Calculations on Mg on Hf's site near the interface of monoclinic HfO2(001) on amorphous SiO2 (in monoclinic HfO₂, 1.2 Å from interface 2, at a 7-O coordinated site) with TASK (remark: one site in one model; a metastable level in HSE06; involves a charge at which the stack's own anions bond to each other; the same calculation in HSE06 missed its lab check) yield a (+2/+1) charge transition level above the VBM of monoclinic HfO₂ of 0.73 eV and a (+1/0) charge transition level above the VBM of monoclinic HfO₂ of 0.42 eV.